Within r2SCAN-D4//ωB97X-D3(BJ), the entrance-channel complex of the gas-phase Si(OCH$_3$)$_3$(CH$_2$CH$_2$CH$_3$) + SiCl(OSiH$_3$)$_3$ → SiCl(OCH$_3$)$_2$(CH$_2$CH$_2$CH$_3$) + Si(OCH$_3$)(OSiH$_3$)$_3$ reaction (singlet; second reactant: a molecular model of a chloride; surface modeled: silica) (remark: not checked against measurements) is found to have an enthalpy at 298 K relative to the separated reactants of -34.4 kJ/mol.

One H2O molecule in amorphous MgAl2O4 was studied in rev-vdW-DF2 on r2SCAN+rVV10 geometries (remark: not checked against measurements; a learned potential made the glass; for the intact gas, which may also react with the glass), where its solution energy at the lowest site (from the free gas, negative if bound, median over 5 cells) equals -0.32 eV.

Within PBEsol on HSE06 geometries, a vacancy–Be defect pair ($\mathrm{v_{C}}$–$\mathrm{Be_{C}}$) in diamond (C) (net charge -2, S = 1 spin state, roughly trigonal (C_3v)) (remark: such values missed their lab check; not corrected for spin contamination) is found to have a zero-field splitting D (spin-spin part only) of 2284 MHz and a size of the zero-field splitting E (spin-spin part only) of 0.00 MHz.

Within HSE06, antisite Sb on the Ga sublattice ($\mathrm{Sb_{Ga}}$) in zincblende GaSb (spin magnetic moments of 1 and 0 μB in charge states +1 and 0, respectively) (remark: such barriers missed their lab check, and real ones can be far lower) is found to have a classical capture barrier from the configuration-coordinate curves (electron capture at charge +1) of 0.01 eV, a Marcus capture barrier (electron capture at charge +1) of 0.01 eV, a classical capture barrier from the configuration-coordinate curves (hole capture at charge 0) of 1.26 eV and a Marcus capture barrier (hole capture at charge 0) of 1.50 eV.

the SiHBr$_3$ + SiH$_4$ → SiH$_2$Br$_2$ + SiH$_3$Br TS (ligand exchange, gas phase) (via the spin-singlet route) was studied in ωB97X-D3(BJ), where its Si-Br distance (forming bond) equals 2.61 Å and its Si-Br Mayer bond order (forming bond) equals 0.53.

Within DD-PBE0 on HSE06 geometries, a N–Zr defect pair ($\mathrm{N_{i}}$–$\mathrm{Zr_{Al}}$) in wurtzite AlN (charge -1, spin 1/2, about C1 symmetry, nucleus: Al with 5 N at 1.93 to 2.01 Å, 3.76 Å from the atom with the most spin) (remark: this charge is never the stable one; the isotropic part lacks core polarization) is found to have an isotropic ²⁷Al hyperfine coupling a of 8.47 MHz and an axial ²⁷Al hyperfine coupling b (A∥ = a + 2b) of 4.71 MHz.

Pt on Mg's site in MgO (space group Fm-3m) (net spin 1 μB at charge +1 and 2 μB at charge 0) was studied in HSE06 + one-dimensional multiphonon theory (remark: a lower electronic state was found; the carrier changes its orbital on the way; from an extrapolated curve; other routes probably dominate; such values missed their lab check badly, and real capture can be far faster), where its direct multiphonon capture cross-section at 300 K (hole capture at charge 0) equals 1.2e-23 cm², its direct multiphonon capture cross-section at 150 K (hole capture at charge 0) equals 8e-24 cm², its direct multiphonon capture cross-section at 450 K (hole capture at charge 0) equals 3.1e-23 cm², its direct multiphonon capture coefficient at 300 K (hole capture at charge 0) equals 9.5e-17 cm³/s and its activation energy of the capture cross-section near 300 K (hole capture at charge 0) equals 0.04 eV.

Within HSE06, silver interstitial close to the amorphous Al$_2$O$_3$/amorphous InGaZn$_4$O$_7$ interface (0.1 Å past interface 1 into the amorphous InGaZn$_4$O$_7$, for q = +3 bound to 4 O, for q = +1 bound to 4 O + 1 Zn) (remark: one site in one model; its depth differs with its charge; this method missed its lab check) is found to have an isotropic Ag-107 hyperfine coupling of the atom with the most spin (charge state +2) of 146.8 MHz.

Si-N bond breaking by HF(aq) in SiBN modeled as a Si(NH$_2$)$_3$-NHBH$_2$ cluster (associative attack at 1 molar etchant, with 3 more water molecules included explicitly) was studied in ωB97M-V/SMD//B3LYP-D4 (remark: this method missed its lab check; the change with temperature is unreliable; probably overstates the barrier, as another protonated group would leave first; ωB97M-V's Si-N barriers are far below those from measured etch rates), where its Gibbs energy barrier at 80 °C (largest rise from the reactants or any minimum reached first) equals 93.4 kJ/mol and its log10 of the Eyring rate per bond in s⁻¹ (80 °C, 1 mol/L of etchant) equals -1.0.

Within DD-PBE0 on HSE06 geometries, a Li–Sc defect pair ($\mathrm{Li_{i}}$–$\mathrm{Sc_{Hf}}$) in monoclinic HfO$_2$ (charge +1, spin 1/2, about C1 symmetry, nucleus: Sc with 7 O at 2.04 to 2.27 Å and 1 Li at 2.43 Å, part of the defect, 2.19 Å from the atom with the most spin) (remark: not checked against measurements) is found to have a quadrupole coupling eQVzz/h of ⁴⁵Sc of 8.22 MHz.

A struck Sb lattice atom in cubic AlSb (space group F$\bar{4}$3m, No. 216) (144-atom simulation box at 0 K, one trajectory at recoil energy 14.3 eV, 4 bonded Al neighbours, knock-on along [1 0.08 0.09] at 55° to the direction towards one of them, Al atom 4.9 Å forward along the recoil axis and 1.6 Å off it) was studied in PBEsol on r2SCAN geometries (remark: not checked against measurements), where its energy stored in the relaxed damage equals 6.15 eV.

Within r2SCAN, Si dangling bond with two Si and one O back bonds near the Si(001)/HfO$_2$ interface (0.6 Å into the Si from interface 2, the lower (001) face of Si against HfO2, total charge 0, reaction: among the atoms of Si-F + H2O, a step that breaks Si-F, Hf-O, O-Hf, Hf-O and O-H and forms Si-O, O-Hf, O-H, Hf-F and Hf-O) (remark: one path at one site in one model; a more direct path may be much lower; an end point may not be fully relaxed; the products have a lower arrangement; not checked against measurements) is found to have a reverse barrier of 0.46 eV.

the reaction Ir(C2H4)2(acac)(g) + 43/2 O3(g) → Ir(s) + 7 CO2(g) + 2 CO(g) + 43/2 O2(g) + 15/2 H2O(g) (acac: acetylacetonate) was studied in rev-vdW-DF2 (remark: this method missed its lab check, putting depositions too far uphill), where its electronic reaction energy equals -71.49 eV, its reaction free energy with each gas at 1 bar (200 °C) equals -82.10 eV, its reaction free energy with each gas at 1 bar (300 °C) equals -84.35 eV and its reaction free energy with each gas at 1 bar (400 °C) equals -86.55 eV.

SiHCH3 adsorbed on Mo/Si-terminated tetragonal MoSi2(110) was studied in optB88-vdW//rev-vdW-DF2 (remark: the same calculation in rev-vdW-DF2 missed its lab check), where its formation energy (against CH4(g), SiH4(g) and H2(g)) equals -0.80 eV.

Within r2SCAN+rVV10, a free-standing wurtzite (P6_3mc) GaN(10$\bar{1}$0) slab with 6 cation layers (p(2×1), clean surfaces, 1 Y on Ga sites per 33 Å², dopants in the top cation layer) (remark: not checked against measurements; the k-mesh can miss a band edge) is found to have an ionisation energy (face near the dopants) of 3.64 eV, an ionisation energy (far face) of 5.93 eV, an electron affinity (face near the dopants) of 1.86 eV, an electron affinity (far face) of 4.15 eV and a computed band gap (counting any surface states) of 1.8 eV.

Within r2SCAN+rVV10//rev-vdW-DF2, SiH3 adsorbed on Si-terminated CoSi2(111) precovered with 2.7 (Cp) per nm² (1.49 nm² cell) (remark: the same calculation in rev-vdW-DF2 missed its lab check on clean surfaces; the search may have missed a lower arrangement of the layer; the clean surface's cell may differ in width) is found to have a change in adsorption energy from the clean surface (positive if weaker) of 0.51 eV.

Within LC-ωPBE-D3(BJ)/SMD//B3LYP-D4 with no outer waters, the aqueous conversion of [Ce(C4H4O6)(OH)(H2O)4]⁺ (dodecahedral, singlet, ligand bound by 1 alcohol OH and 2 carboxyl O, protonated at alcohol O and coordinated alcohol O) to [Ce(C4H4O6)(OH)(H2O)4]⁺ (pentagonal bipyramidal, singlet, ligand bound by 1 alcohol O and 1 carboxyl O, protonated at alcohol O and carboxyl O) (ligand, in any protonation state: L-tartrate) (remark: not checked against measurements) is found to have a standard Gibbs energy change at 25 °C of 1.6 kJ/mol.

Within r2SCAN with half a core hole, an O atom (neighbours Ga at 1.84 Å (which has 4 O), Ga at 1.84 Å (4 O), Zn at 2.01 Å (4 O)) in non-crystalline Ga-Zn oxide of metal composition Ga:Zn = 1:1 (quenched structure 8, no defects, broadening of 1 eV, energy axis shifted so the ZnO peak matches experiment) (remark: such values missed their lab check; a learned potential made the glass) is found to have an onset of the O K-edge absorption (where the cross-section reaches 0.25 Mb) of 532.75 eV, a centroid of the O K-edge absorption (over 528 to 548 eV) of 539.11 eV and a peak energy of the O K-edge absorption (the only peak) of 537.4 eV.

Within PBEsol on HSE06 geometries, a vacancy–F defect pair ($\mathrm{v_{Zr}}$–$\mathrm{F_{O}}$) in zircon (ZrSiO$_4$) (charge 0, spin 1/2, about C1 symmetry, nucleus: O with 1 Si at 1.61 Å and 2 Zr at 2.14 to 2.28 Å, 2.71 Å from the atom with the most spin) (remark: this charge is never the stable one) is found to have an isotropic ¹⁷O hyperfine coupling a of -0.65 MHz, an axial ¹⁷O hyperfine coupling b (A∥ = a + 2b) of -7.71 MHz and a net spin on the atom (in its Voronoi cell) of 0.046 electrons.

The reaction O-H* + O-Ti(OtBu)3* → (O)2Ti(OtBu)2* + tBuOH (later ligand exchange; following O-H* + Ti(OtBu)4 → O-Ti(OtBu)3* + tBuOH; the grafted Ti is bonded to one O and one OH of the surface) on hydroxylated anatase-phase TiO$_2$ (001), terminal OH site density 4.7 per nm² (1.28 nm² slab cell) was studied in HSE06-D3(BJ)//r2SCAN+rVV10 (remark: r2SCAN+rVV10 missed its lab check on barriers; the path ends above the lowest product, and the step's own rise may be far lower), where its overall barrier (largest rise from any state to a later one, desorption included) equals 1.55 eV.

Within r2SCAN on HSE06 geometries, Cr on Zn's site in wurtzite ZnO (space group P63mc) (charge +1, spin 3/2, about Cs symmetry, nucleus: O with 1 Cr at 1.89 Å and 3 Zn at 2.04 Å, 1.89 Å from the atom with the most spin) (remark: in a test radical the isotropic part was over 25% off the all-electron value) is found to have an isotropic ¹⁷O hyperfine coupling a of -0.78 MHz and an axial ¹⁷O hyperfine coupling b (A∥ = a + 2b) of 2.79 MHz.

Within HISS, indium on the arsenic site near the HfO$_2$/indium-terminated InAs(001) interface (1.1 Å into the InAs from interface 2, the lower cation-terminated (001) face of InAs against HfO2, at a site bonded to 4 In) (remark: one site in one model; the same calculation in HSE06 missed its lab check) is found to have an effective correlation energy U (charge -1) of 0.14 eV.

An O atom (neighbours In at 2.11 Å (which has 5 O), In at 2.17 Å (5 O), In at 2.17 Å (6 O), In at 2.18 Å (6 O)) in amorphous In-Ga-Zn oxide (In:Ga:Zn = 10:1:1) (defect-free, quenched sample 6) was studied in LAK ΔSCF on r2SCAN geometries (remark: not checked against measurements; a learned potential made the glass), where its core-level O 1s binding-energy shift (relative to its element's mean in the defect-free film) equals 0.30 eV.

A N–Al defect pair ($\mathrm{N_{O}}$–$\mathrm{Al_{Hf}}$) in HfZrO$_4$ (space group Pc, No. 7) (polar orthorhombic phase, Hf and Zr in alternate (001) planes, charge +3, spin 1/2, on the O site with 2 Hf and 1 Zr at a mean 2.11 Å, about C1 symmetry, nucleus: N with 2 O at 1.32 to 1.34 Å and 1 Al at 1.94 Å, part of the defect and with the most spin) was studied in HSE06, where its isotropic ¹⁴N hyperfine coupling a equals 44.0 MHz, its axial ¹⁴N hyperfine coupling b (A∥ = a + 2b) equals 35.3 MHz, its quadrupole coupling eQVzz/h of ¹⁴N equals 4.80 MHz, its field-gradient asymmetry η equals 0.47, its net spin on the atom (in its Voronoi cell) equals 0.578 electrons and its net s spin on the atom (in its PAW sphere) equals 0.022 electrons.

a free-standing (001) film of 6 cation layers cut from monoclinic (P21/c) ZrO2 (2×1 cell, bare, doped with 1 Ce for Zr per 54 Å² cell, dopants in the middle layers) was studied in LDA on r2SCAN+rVV10 geometries (remark: not checked against measurements), where its solution energy (taking up fluorite CeO2 and giving off monoclinic ZrO2) equals 0.482 eV per Ce and its magnitude of the change on doping in the vacuum-level step equals 0.07 eV.

the reaction Rh(MeCp)(chd)* → Rh(cyclo[C(CH2)CHCHCHCH])(chd)* + H* on Rh(111) precovered with 7.6 O per nm² (1.57 nm² cell, chd: 1,3-cyclohexadiene) was studied in harmonic transition-state theory on r2SCAN+rVV10//rev-vdW-DF2 (remark: the same calculation in rev-vdW-DF2 missed its lab check on clean surfaces' barriers; includes a transfer of charge that depends on the cell, and is probably overstated; the layer has a lower arrangement that the search missed; the barrier may be too high, as the path starts above the reactants' lowest state; the layer rearranges into a higher form than its reference, and a lower one may exist; the search may have missed a lower arrangement of the layer; the slab's lower magnetic state isn't used; may be too fast, as any rise to the separated fragments isn't counted), where its log10 of the forward rate constant in s⁻¹ (200 °C) equals 8.4, its log10 of the forward rate constant in s⁻¹ (300 °C) equals 9.0 and its log10 of the forward rate constant in s⁻¹ (400 °C) equals 9.5.

The reaction O-H* + TiCl4 → O-TiCl3* + HCl (first ligand exchange) on 4H-SiC(0001) with every top-layer Si capped by one OH (periodic cell with a 0.98 nm² cross section) was studied in rev-vdW-DF2//r2SCAN+rVV10 (remark: r2SCAN+rVV10 missed its lab check on barriers; a higher saddle may lie on the way; on the hexagonally stacked one of this polytype's two terraces), where its activation barrier (from the adsorbed state) equals 0.88 eV, its transition-state energy (relative to the separated reactants) equals 0.51 eV, its reverse barrier (from the adsorbed products) equals 0.95 eV and its overall barrier (largest rise from any state to a later one, desorption included) equals 0.88 eV.

Within PBEsol, wurtzite-structure GaN containing 16.7 at.% calcium and 16.7 at.% silicon relative to total cations ((0001) layer biaxially strained by 0%, one Ga$_{32}$Ca$_8$Si$_8$N$_{48}$ quasirandom cell, no configurational averaging) (remark: not checked against measurements) is found to have a lattice constant a of 3.238 Å and a lattice constant c of 5.211 Å.

Within binary-encounter-Bethe (BEB) theory on G0W0 levels//ωB97X-D3(BJ), gaseous Sc(OEt)3 (name: triethoxoscandium) (remark: not checked against measurements) is found to have a total electron-impact ionization cross section at 70 eV of 27.3 Å², a total electron-impact ionization cross section at 100 eV of 27.0 Å², a total electron-impact ionization cross section at 200 eV of 21.8 Å², a total electron-impact ionization cross section at 500 eV of 13.0 Å² and a total electron-impact ionization cross section at 1000 eV of 7.95 Å².

Ir on Ga's site in β-Ga2O3 (space group C2/m) (charge +1, spin 1/2, on the Ga site with 6 O at a mean 2.00 Å, about Cs symmetry, nucleus: Ga with 4 O at 1.82 to 1.91 Å, 3.36 Å from the atom with the most spin) was studied in r2SCAN on HSE06 geometries (remark: the isotropic part lacks core polarization; in a test radical the isotropic part was over 25% off the all-electron value), where its isotropic ⁶⁹Ga hyperfine coupling a equals 37.4 MHz and its axial ⁶⁹Ga hyperfine coupling b (A∥ = a + 2b) equals 3.31 MHz.

The etch step *ZnF + HF(g) → *ZnF-F + H (on 1 S) (HF splitting its H-F bond; once the site has reacted with 1 HF) on clean zincblende ZnS(110) (lateral cell area of 1.22 nm²) was studied in HSE06-D3(BJ)//r2SCAN+rVV10 (remark: not checked against measurements), where its adsorption energy before reaction (negative if bound) equals -1.17 eV and its reaction energy (from the separated reactants to the product) equals -0.20 eV.

Within r2SCAN+rVV10, the reaction H* + H* → H2(g) (recombinative desorption) at facing atoms of two dimer rows (Ge-H and Ge-H) on (001)-(2×1) surface of Ge, clean away from the reaction site (2.56 nm² slab cell) is found to have a zero-point correction to the activation barrier of -0.14 eV and a zero-point correction to the reaction energy (to the separated products) of -0.13 eV.